Calculated properties

When the (Zr_{Al} + Ca_{Al}) complex in α-Al2O3 (charge -1, spin 1/2, about C3 symmetry, nucleus: Al with 6 O at 1.84 to 2.01 Å, 3.53 Å from the atom with the most spin, mean of 3 alike) is calculated with r²SCAN on HSE06 geometries, the e²qQ/h of ²⁷Al is -4.63 MHz and the integrated spin magnetization in the atom's Voronoi volume is 0.001 electrons.

When Si self-diffusion along the Σ3 (112)[1-10] symmetric tilt grain boundary in diamond-cubic Si (charge state of the defect: 0) is calculated with PBEsol (remark: not checked against measurements), the silicon vacancy migration barrier in the [1-10] direction is 0.88 eV, the silicon vacancy migration barrier in the [11-1] direction is 1.44 eV and the migration energy of the Si self-interstitial atom (SIA) in the [1-10] direction is 0.41 eV.